Simulation summary

## Cu2CrSnS4 in I-42m
MACE-MPA-0 (machine-learned potential) results
remark: doubtful: it relaxed to a cell whose proportions differ from the given one's by over 8%
frequency of the lowest Γ-point optical mode (negative values denote imaginary frequencies): 61.60 1/cm

## β-GaAlO3 in C2/m, +2.4% biaxial strain in the (010) plane
MACE-MPA-0+D3(BJ) (machine-learned potential) results
frequency of the lowest Γ-point optical mode (negative values denote imaginary frequencies): 119.4 1/cm

## Pd3Ni3Si2 in Pmmm
SevenNet-l3i5 (machine-learned potential) results
frequency of the lowest Γ-point optical mode (negative values denote imaginary frequencies): 48.61 1/cm

## rhombohedral Zn2Cd2S3Se in R3m, No. 160
SevenNet-0+D3(BJ) (machine-learned potential) results
frequency of the lowest Γ-point optical mode (negative values denote imaginary frequencies): 18.92 1/cm

## cubic MnNiLa2S6 in Fm-3m, No. 225
MACE-MPA-0 (machine-learned potential) results
frequency of the lowest Γ-point optical mode (negative values denote imaginary frequencies): -140.5 1/cm

## BaSb2O6 in P-31m, -3.6% biaxial strain in the (11-20) plane
DFT-PBEsol results
frequency of the lowest Γ-point optical mode (negative values denote imaginary frequencies): 100.8 1/cm
average ε_∞: 3.559
directionally averaged long-wavelength refractive index: 1.887

## monoclinic Co3RuN in C2, No. 5
PET-OMat-S (machine-learned potential) results
frequency of the lowest Γ-point optical mode (negative values denote imaginary frequencies): -137.7 1/cm

## cubic Na4RbK3Se4 in P-43m, No. 215
DFT-PBEsol results
frequency of the lowest Γ-point optical mode (negative values denote imaginary frequencies): 39.63 1/cm